{"compound": "TcTa3", "space_group": "P4/mmm, tetragonal", "system": "spin-orbit: if heavy", "method": "the Boltzmann equation for a metal (on r2SCAN's electron-phonon coupling, with PBEsol's spin-orbit correction)", "resistivity due to phonon scattering at room temperature, calculated with the r2SCAN functional and any correction for spin-orbit interaction [μΩ cm]": 7.93, "phonon-limited resistivity at room temperature along the most conductive direction (r2SCAN, with any spin-orbit correction) [μΩ cm]": 7.24, "maximum-to-minimum directional resistivity ratio from r2SCAN with any spin-orbit coupling correction": 1.35, "electronic mean free path ℓ at room temperature from r²SCAN, with any spin–orbit coupling correction included [nm]": 11.4, "Drude relaxation time at room temperature (r2SCAN, with any spin-orbit correction) [fs]": 14.2, "r2SCAN resistivity of a square wire of width 8 nm at room temperature, including any spin-orbit correction [μΩ cm]": 17.5}
{"compound": "ZnAg2Pd2", "space_group": "I4/mmm, tetragonal", "system": "spin-orbit: if heavy", "method": "phonons alone in r2SCAN, at 300 K", "resistivity due to phonon scattering at room temperature, calculated with the r2SCAN functional and any correction for spin-orbit interaction [μΩ cm]": 2.70, "electronic mean free path ℓ at room temperature from r²SCAN, with any spin–orbit coupling correction included [nm]": 45.3}
{"compound": "Zn5Pd5Sb", "space_group": "P3m1, trigonal", "system": "spin-orbit: if heavy", "method": "the Boltzmann equation for a metal (on r2SCAN's electron-phonon coupling, with PBEsol's spin-orbit correction)", "resistivity due to phonon scattering at room temperature, calculated with the r2SCAN functional and any correction for spin-orbit interaction [μΩ cm]": 15.73, "phonon-limited resistivity at room temperature along the most conductive direction (r2SCAN, with any spin-orbit correction) [μΩ cm]": 13.86, "maximum-to-minimum directional resistivity ratio from r2SCAN with any spin-orbit coupling correction": 1.56, "electronic mean free path ℓ at room temperature from r²SCAN, with any spin–orbit coupling correction included [nm]": 11.0, "τ_Drude(300 K) [fs]": 12.0, "r2SCAN resistivity of a square wire of width 8 nm at room temperature, including any spin-orbit correction [μΩ cm]": 26.9}
{"compound": "Os8Hf7Lu", "space_group": "Pm-3m, cubic", "system": "spin-orbit: if heavy", "method": "the Boltzmann equation for a metal (on r2SCAN's electron-phonon coupling, with PBEsol's spin-orbit correction)", "resistivity due to phonon scattering at room temperature, calculated with the r2SCAN functional and any correction for spin-orbit interaction [μΩ cm]": 3.48, "phonon-limited resistivity at room temperature along the most conductive direction (r2SCAN, with any spin-orbit correction) [μΩ cm]": 3.48, "maximum-to-minimum directional resistivity ratio from r2SCAN with any spin-orbit coupling correction": 1.00, "electronic mean free path ℓ at room temperature from r²SCAN, with any spin–orbit coupling correction included [nm]": 77.0, "τ_Drude(300 K) [fs]": 82.2, "r2SCAN resistivity of a square wire of width 8 nm at room temperature, including any spin-orbit correction [μΩ cm]": 32.5}
{"compound": "Ga2Nb5Si", "space_group": "I4/mcm, tetragonal", "system": "spin-orbit: if heavy", "method": "phonons alone in r2SCAN, at 300 K", "resistivity due to phonon scattering at room temperature, calculated with the r2SCAN functional and any correction for spin-orbit interaction [μΩ cm]": 41.80, "electronic mean free path ℓ at room temperature from r²SCAN, with any spin–orbit coupling correction included [nm]": 5.0}
{"compound": "Zr3B3N", "space_group": "R-3m", "system": "spin-orbit: if heavy", "method": "phonons alone in r2SCAN, at 300 K", "resistivity due to phonon scattering at room temperature, calculated with the r2SCAN functional and any correction for spin-orbit interaction [μΩ cm]": 25.00, "electronic mean free path ℓ at room temperature from r²SCAN, with any spin–orbit coupling correction included [nm]": 10.8}
{"compound": "Hf2BAs", "space_group": "P6_3/mmc, hexagonal", "system": "spin-orbit: if heavy", "method": "the Boltzmann equation for a metal (on r2SCAN's electron-phonon coupling, with PBEsol's spin-orbit correction)", "resistivity due to phonon scattering at room temperature, calculated with the r2SCAN functional and any correction for spin-orbit interaction [μΩ cm]": 20.51, "phonon-limited resistivity at room temperature along the most conductive direction (r2SCAN, with any spin-orbit correction) [μΩ cm]": 18.61, "maximum-to-minimum directional resistivity ratio from r2SCAN with any spin-orbit coupling correction": 1.38, "electronic mean free path ℓ at room temperature from r²SCAN, with any spin–orbit coupling correction included [nm]": 10.7, "τ_Drude(300 K) [fs]": 15.8, "r2SCAN resistivity of a square wire of width 8 nm at room temperature, including any spin-orbit correction [μΩ cm]": 35.6}
{"compound": "Ga3CuSr", "space_group": "I4mm, tetragonal", "system": "spin-orbit: if heavy", "method": "phonons alone in r2SCAN, at 300 K", "resistivity due to phonon scattering at room temperature, calculated with the r2SCAN functional and any correction for spin-orbit interaction [μΩ cm]": 12.41, "electronic mean free path ℓ at room temperature from r²SCAN, with any spin–orbit coupling correction included [nm]": 10.3}
{"compound": "ordered CuSe0.5S0.5", "space_group": "P-4m2, tetragonal", "system": "spin-orbit: if heavy", "method": "phonons alone in r2SCAN, at 300 K", "resistivity due to phonon scattering at room temperature, calculated with the r2SCAN functional and any correction for spin-orbit interaction [μΩ cm]": 22.26, "electronic mean free path ℓ at room temperature from r²SCAN, with any spin–orbit coupling correction included [nm]": 5.1}
{"compound": "Ga2Ru2LaB", "space_group": "P4/mmm, tetragonal", "system": "spin-orbit: if heavy", "method": "phonons alone in r2SCAN, at 300 K", "resistivity due to phonon scattering at room temperature, calculated with the r2SCAN functional and any correction for spin-orbit interaction [μΩ cm]": 26.60, "electronic mean free path ℓ at room temperature from r²SCAN, with any spin–orbit coupling correction included [nm]": 12.5}
{"compound": "Y4AsSe3", "space_group": "P6_3/mmc, hexagonal", "system": "spin-orbit: if heavy", "method": "phonons alone in r2SCAN, at 300 K", "resistivity due to phonon scattering at room temperature, calculated with the r2SCAN functional and any correction for spin-orbit interaction [μΩ cm]": 31.55, "electronic mean free path ℓ at room temperature from r²SCAN, with any spin–orbit coupling correction included [nm]": 8.1}
{"compound": "CoMgB4", "space_group": "Cmmm, orthorhombic", "system": "spin-orbit: if heavy", "method": "phonons alone in r2SCAN, at 300 K", "resistivity due to phonon scattering at room temperature, calculated with the r2SCAN functional and any correction for spin-orbit interaction [μΩ cm]": 20.90, "electronic mean free path ℓ at room temperature from r²SCAN, with any spin–orbit coupling correction included [nm]": 18.6}